Formula & Symmetry & Theory & Result \\
\hline
As3 Ga5 Te3 & Pmm2 & DFT-r2SCAN & cell parameter a 4.083 angstrom; lattice parameter b 12.30 angstrom; lattice constant c 5.819 angstrom \\
Hf6RhSn2 & P-62m & DFT-r2SCAN & cell parameter a 7.969 angstrom; lattice constant c 3.448 angstrom \\